First-principles data

- Au3LiY4 (P4/mmm): HSE06 lowest zone-center optical phonon frequency (negative if imaginary) 39.05 1/cm